We ran rev-vdW-DF2//r2SCAN+rVV10 on AlMe2(OiPr) adsorbed on hydroxylated monoclinic HfO2(001), with 7.6 bridging OH per nm² (undissociated, 0.95 molecules/nm²) (remark: not checked against measurements; counts from the monomer, though the vapour can be largely dimers) and found that its adsorption energy E_ads (negative = exothermic) is -2.39 eV.